At the ωB97X-D3(BJ) level, gaseous ZnMe2(NMe3)⁺ (doublet, cation of: dimethyl(trimethylamine)zinc) shows a shortest central atom–ligand distance d(Zn–C) of 1.953 Å, a longest centre–ligand distance r_max(Zn–C) of 2.248 Å, a d(Zn–N) of 2.014 Å, an angle C-Zn-C of 102 deg, a smallest C–Zn–N bond angle of 108 deg and a largest C–Zn–N bond angle of 151 deg.

At the ωB97M-V//ωB97X-D3(BJ) level, the gas-phase ion-pair formation e⁻ + GaMeI2 → GaMeI⁺ + I⁻ + e⁻ (remark: not checked against measurements) shows an Eth (thermochemical, 0 K) of 6.77 eV.

At the r2SCAN on r2SCAN+rVV10 geometries level, a surface Al atom (bonded to 3 O, and to Cl of the adsorbate; 0.5 Å above the adsorbate-free surface's top heavy atom) beside reacted GeCl4 (split into Cl3Ge (on Al and O) and Cl (on Al)) on pristine (0001) facet of α-phase Al2O3 (adsorbed at a surface density of 0.73 × 10¹⁴ per cm²) (remark: other products may be lower) shows a net Bader charge of the aluminum atom in the ground state of 2.47 e and a final-state Bader charge of Al, including the core-hole charge of 2.90 e.

At the scalar-relativistic CCSD(T) level, an isolated pair of neutral Mg and I atoms (lowest electronic state found, spin-unrestricted) (remark: unlike r2SCAN's) shows a net number of unpaired electrons at 0.5 Å of 1.

At the DD-PBE0 on HSE06 geometries level, a vacancy of Ga in zinc-blende GaP in F-43m (charge 0, spin 3/2, about Td symmetry, nucleus: P with 4 Ga at 2.36 to 2.38 Å, 3.9 Å from the atom with the most spin, mean of 12 alike) (remark: the isotropic part lacks core polarization) shows an isotropic ³¹P hyperfine coupling constant of 10.2 MHz and an axial hyperfine parameter b of phosphorus-31 (with A∥ = a + 2b) of 5.57 MHz.

According to HISS, hydrogen interstitial in melt-quenched amorphous InGaZnO4 (3 K/ps) (averaged over sites) (remark: a learned potential made the glass; not checked against measurements; only 11 of 32 sites gave a value; in r2SCAN it would probably ionise first at some sites; a larger cell would probably lower r2SCAN's barrier at most sites) has a lowest elementary-step barrier for H leaving a metal to become a hydroxyl, charge -1 of 1.34 eV.

According to rev-vdW-DF2, one Hf atom filling a single Al vacancy 2.2 Å beneath the Al/Ir-terminated (110) facet of IrAl has a height of Hf relative to the top atomic plane of the clean surface of -2.14 Å, an off-site displacement of Hf of 0.11 Å, a distance between Hf and the closest Ir atom of 2.59 Å, a distance between Hf and the closest Al atom of 2.97 Å, a net Bader charge of Hf of 1.62 e and a maximum host-atom displacement of 0.19 Å.

At the HSE level, calcium at an interstitial site in monoclinic hafnium(IV) oxide in P21/c (in the energetically most favorable arrangement on its migration route) (remark: a rival form or path lies close; not checked against measurements) shows a lowest eigenvalue of the elastic dipole tensor in charge state +2, with the Fermi level at the VBM (positive for lattice expansion) of 10.1 eV, a middle eigenvalue of the elastic dipole tensor, charge state +2, EF at the valence band maximum (positive for lattice expansion) of 22.9 eV and a largest elastic dipole eigenvalue at charge +2, Fermi energy at the valence-band maximum (positive if the lattice expands) of 25.1 eV.

According to r2SCAN-D4//ωB97X-D3(BJ), the gas-phase dissociation Zr(NMe2) → Zr + NMe2 (remark: not checked against measurements; a ground state's spin is unsure; an atom's spin-orbit lowering may be too small) has a bond dissociation energy D_0 of 3.41 eV.

According to binary-encounter-Bethe (BEB) theory on Hartree-Fock orbitals with an ωB97M-V threshold, gaseous SiF(NH2)2 (name: diamidofluorosilicon) (remark: not checked against measurements) has an electron-impact TICS at 8 eV of 0.0176 Å², an electron-impact TICS at 10 eV of 0.276 Å², an electron-impact TICS at 12 eV of 0.565 Å², an electron-impact TICS at 15 eV of 1.31 Å², an electron-impact TICS at 20 eV of 2.74 Å² and an electron-impact TICS at 30 eV of 5.37 Å².

According to BEEF-vdW on rescaled rev-vdW-DF2 geometries, the Ru(0001) slab with a single N-for-Ru substitution at 4.2 Å depth (N displaced from the lattice site after relaxation) (remark: the same calculation in rev-vdW-DF2 missed its lab check on pure metals) has a substitution energy of N for Ru (N referenced to gas-phase NH3 minus 3/2 H2, Ru to solid Ru) of 4.20 eV.

At the r2SCAN+rVV10 level, the reaction NH2* + HCOOH → O2CH* + NH3 (surface group's replacement) on β-Si3N4(10-10) with 4.5 surface NH2 and 4.5 surface NH species per square nanometre (lateral cell area of 1.32 nm²) (remark: not checked against measurements) shows an E_ads before reaction (negative = bound) of -0.93 eV, an energy change on going from the separated reactants to the separated products of -0.56 eV, an energy of reaction from isolated reactants to adsorbed products, before any product desorbs of -0.94 eV and an E_des of the gaseous product of 0.38 eV.